## GaAlSb2 [P-4m2], Ta on Al's site, an ordered alloy, in the growth that favours it most, with chemical potentials relative to the elements of -0.41 eV for Ta and -0.38 eV for Al
r2SCAN+rVV10 with HSE06 band edges results
remark: not checked against measurements
formation energy with Fermi level in mid gap: 2.90 eV

## ordered In0.75Al0.25As [P-43m], vanadium dopant on an aluminum site, chemically ordered alloy, elemental reservoirs (Δμ_i = 0 for all species)
rev-vdW-DF2 with HSE06 band edges results
remark: not checked against measurements
formation energy with Fermi level in mid gap: 1.51 eV
most stable charge with Fermi level in mid gap: 0.00 e

## stibnite (Sb2S3), lithium dopant on an antimony site, Wyckoff position 4c, 6-fold coordinated by S, mean distance 2.84 Å, elemental reservoirs
HSE results
remark: a lower state may be missing; not checked against measurements
formation energy with Fermi level in mid gap: -1.56 eV
most stable charge with Fermi level in mid gap: -2 e
formation energy with Fermi level at valence band top (charge 0): -0.84 eV
formation energy with Fermi level at valence band top (charge -2): 0.28 eV

## ordered GeSe0.75S0.25 [P-1], cobalt dopant on a germanium site, ordered alloy, site 2i, nearest neighbors S ×1 and Se ×2, mean distance 2.53 Å, μ set to pure-element values
HSE results
remark: a hybrid suits this metal reservoir poorly; not checked against measurements
formation energy with Fermi level in mid gap: -0.41 eV
most stable charge with Fermi level in mid gap: 0.00 e
formation energy with Fermi level at valence band top (charge 0): -0.41 eV
formation energy with Fermi level at valence band top (charge -1): 0.55 eV

## orthorhombic Sb2Se3, ruthenium interstitial, each chemical potential set to the energy per atom of the pure element
rev-vdW-DF2 with HSE06 band edges results
remark: a lower state may be missing; not checked against measurements
formation energy with Fermi level in mid gap: 0.88 eV
most stable charge with Fermi level in mid gap: 2 e

## Zn2SnO4 [P4122], indium dopant on a tin site, each chemical potential set to the energy per atom of the pure element
HSE results
remark: not checked against measurements
formation energy with Fermi level in mid gap: 1.79 eV
most stable charge with Fermi level in mid gap: -1 e
formation energy with Fermi level at valence band top (charge +1): 2.01 eV
formation energy with Fermi level at valence band top (charge -1): 3.45 eV